## clean Ru(0001) vs. amorphous SiO2 with 4.1 OH/nm², initial uptake of (ethylcyclopentadienyl)(pyrrolyl)ruthenium with no inhibitor, precursor at 10 Pa
transition-state theory on r2SCAN+rVV10 (no better than guessing on published processes) results
remark: this method missed its lab check on sticking probabilities; first steps on ideal surfaces, not a film's selectivity; one patch of a glass that a learned potential made; the limits are for a further step that takes 1 s or no time; the slab has a lower form; this approach missed its lab check on selectivity; uptake on Ru(0001) may be too high; uptake on SiO2 is rough
lower limit of log10 of the uptake rate on Ru(0001) over that on SiO2 (150 °C): 0.0
upper limit of log10 of the uptake rate on Ru(0001) over that on SiO2 (150 °C): 7.1